## SrAu5 (space group F-43m)
r2SCAN+rVV10 results
remark: doubtful
DOS within ~0.2 eV of EF: 0.339 states/eV per atom

## tetragonal Cu2CdTiS4 (space group I-42m, no. 121)
DFT-PBEsol results
remark: doubtful
static k value: 15